First-principles data

compound, symmetry, system, theory, remark, result
InHf4N3, #194, -, r²SCAN, -, D_calc 12.79 g/cc; energy above the convex hull of competing phases 6 meV per atom; atomisation energy per atom 6.80 eV atom⁻¹; D(E_F) 0.22 per eV per atom
Bi2W2O9, #60, -, r²SCAN, -, D_calc 8.73 g/cc; energy above the convex hull of competing phases -4 meV per atom; atomisation energy per atom 5.54 eV atom⁻¹
Ta6Nb3Te2S3, #11, -, r²SCAN+rVV10, -, modulus of rigidity (G) 63 GPa; tensile modulus 159 GPa
Zr2CoGa8, #123, -, G0W0 from r²SCAN, -, G0W0 electron lifetime at 2 eV 11.3 fs; electron inelastic mean free path λ at 2 eV in the G0W0 approximation 4.6 nm; electron inelastic mean free path λ at 5 eV in the G0W0 approximation 1.2 nm; G0W0 hole lifetime at 2 eV 8.9 fs; inelastic mean free path (IMFP) of 2 eV holes from G₀W₀ 2.9 nm
Tl2Sn2S3, #15, -, HSE06, -, V/N 29 Å3/atom
Pr2Ga2Ge, Immm, -, r²SCAN, -, incompressibility 66 GPa
rock-salt YN, #225, -, r²SCAN, -, magnetic moment per atom 0.0 μB/atom
Sr4Cu2O7, #14, -, "AMSET without the carriers' screening of phonons (r²SCAN's bands fitted to HSE06's, with spin-orbit coupling)", -, "hole mobility at 300 K (AMSET) 9 cm2/V·s; (S²σ)_max for hole doping (AMSET, T = 300 K) 2.7 μW/(cm K²); p-type Seebeck coefficient S (10¹⁹ cm⁻³, 300 K, AMSET) 366 μV/K; dimensionless figure of merit at 300 K, optimized over hole concentration, for an assumed phonon thermal conductivity 0.08; second-best-axis μ_p at 300 K computed with AMSET 9 cm2/V·s; intrinsic hole–polar-phonon scattering rate at 300 K 107.1 per ps"
(001) NiTeO3 surface, #62, -, r²SCAN, -, surface energy 0.4 J/m²
Ca2TiO4, #61, -, HSE06, -, V/N 12 Å3/atom
RuBe4, #63, -, PBEsol, -, formation energy from the elements -0.3 eV atom⁻¹
LaEuAlO4, #107, temperature: 300, HSE06, without scattering by spins, "κ_L along the highest-κ_L direction (BTE, HSE06, 300 K) 9.54 W m-1 K-1; κ_L,avg (300 K, isotopically pure, BTE, HSE06) 8.90 W m-1 K-1; HSE06 lattice thermal conductivity in the a direction at 300 K from the phonon BTE 9.54 W m-1 K-1; lattice contribution to the thermal conductivity along b at 300 K (Boltzmann transport, HSE06 hybrid functional) 9.54 W m-1 K-1; κ_L along c at 300 K (HSE06, phonon BTE) 7.60 W m-1 K-1"
LiSiBO4, #82, -, HSE06, -, wavenumber of the most intense infrared band (HSE06) 977 cm-1; band strength A of the most intense infrared absorption with the HSE06 hybrid functional 2636 km/mol per formula unit; summed intensity of all IR-active modes per unit volume with the HSE06 hybrid functional 87.82 km/mol per Å³; HSE06 IR intensity ratio I_max/ΣI 46 %; HSE06 maximum zone-center phonon frequency without the non-analytical term correction 1014 cm-1
As2Te2Se, #166, "temperature: 900, bands: hse06, carriers: holes, doping: 19", strained cells' stresses (r²SCAN+D4), -, longitudinal modulus used as AMSET input 62 GPa
Ni5Ge, #67, -, r²SCAN, -, "majority-minus-minority spin polarisation of the current 0.00 %; lowest plasma frequency ω_p along any direction 1.98 eV; maximum directional plasma frequency ω_p,max 2.97 eV; electron mean free path–resistivity product λρ_0 14.5 10⁻¹⁶ Ω m²; ρλ figure of merit along the optimum axis 11.2 10⁻¹⁶ Ω m²; worst-axis ρλ product 24.3 10⁻¹⁶ Ω m²"
SrLaBi, #139, -, r²SCAN+rVV10, -, incompressibility 36 GPa
Hg2PbSiP4, #82, -, r²SCAN, -, V/N 24 Å3/atom
AgAuO2, C2/m, -, r²SCAN, -, V/N 15 Å3/atom
CaZn7O8, #156, -, r²SCAN, -, "κ_lat along the a axis at 300 K from the phonon Boltzmann equation in r2SCAN 12.64 W m-1 K-1; phonon thermal conductivity along b at 300 K from r²SCAN Boltzmann transport calculations 12.64 W m-1 K-1; κ_L along c at 300 K (r2SCAN-BTE) 13.66 W m-1 K-1; thermal-conductivity-weighted median phonon mean free path at 300 K from r2SCAN BTE calculations 41.5 nm; isotropic average of the lattice thermal conductivity tensor at 300 K without isotopic disorder (phonon Boltzmann equation, r2SCAN meta-GGA) 13.64 W m-1 K-1; four-phonon contribution to the total scattering rate of heat-carrying phonons at 300 K (BTE, r2SCAN) 8.8 %"
CdAlSbS, R3m, -, HSE06, -, calculated E_g (direct) 1.03 eV
Rb2PaF7, C2/c, (20-1) surface, r²SCAN, -, surface energy 0.2 J/m²
CaTa2Ru3, #123, -, "Ziman's formula (on r²SCAN's electron-phonon coupling, with PBEsol's spin-orbit correction)", -, "d ln ρ_e-ph/dT at T = 300 K (r2SCAN, SOC-corrected where applicable) 0.368 % per K"
rock-salt HfC, #225, -, "phonons alone in r²SCAN, at 300 K", -, electron MFP at 300 K from r²SCAN 24.8 nm
(110) pyrochlore Sm2Ti2O7 surface, -, -, PBEsol, -, surface energy 1.1 J/m²